DFT results

optB88-vdW gives VMoGe<sub>4</sub> (C2/m) a calculated VBM–CBM gap of 0.00 eV. DFT-HSE06 predicts that lanthanum yttrium oxide (LaYO<sub>3</sub>) (P-6m2) has a calculated VBM–CBM gap of 3.17 eV. DFT-HSE06 gives Au<sub>4</sub>O<sub>3</sub> (I4<sub>1</sub>/amd) a calculated VBM–CBM gap of 0.00 eV. DFT-PBEsol predicts that ZrAuGa (F-43m) has a calculated VBM–CBM gap of 0.62 eV. GW (G₀W₀@HSE06) gives AuTaF<sub>6</sub> (P4<sub>2</sub>/mcm) a calculated VBM–CBM gap of 5.48 eV. DFT-HSE06 gives Au<sub>2</sub>PdSn (I-4m2) a calculated VBM–CBM gap of 0.00 eV. DFT-HSE06 predicts that Ta<sub>2</sub>SbAsO<sub>10</sub> (P-4) has a calculated VBM–CBM gap of 4.32 eV. DFT-HSE06 gives K<sub>2</sub>HgGeSe<sub>4</sub> (I-42m) a calculated VBM–CBM gap of 2.50 eV.